ordered PbHf0.5Ti0.5O3 (space group I4mm), P = 2.5 GPa
functional: GGA-PBEsol
lowest Γ-point phonon frequency excluding acoustic modes (imaginary reported as negative): -43.83 cm⁻¹
⟨ε_∞⟩: 6.952
n_∞ (orientational average): 2.637
linear birefringence (e-ray index minus o-ray index): -0.055

Ti2SnMoS8 (space group C2/m), sheared by +3.6% between the [010] and [100] axes
functional: GGA-PBEsol
calculated energy gap: 0.00 eV

In2GaAs3 (space group Cm)
functional: GGA-PBEsol
unit-cell parameter a: 21.83 Å
b-axis length: 4.203 Å
lattice parameter c: 7.295 Å
D_calc: 5.512 g/cm3
average nearest-neighbor distance: 2.532 Å
conventional unit cell angle β: 109.4 degrees

TiNb (space group Pmmn)
functional: GGA-PBEsol
D_calc: 6.796 g/cm3
average nearest-neighbor distance: 2.704 Å
unit-cell parameter a: 2.704 Å
b-axis length: 4.703 Å
lattice parameter c: 5.410 Å
average of the 12 shortest interatomic distances from the Nb site: 2.928 Å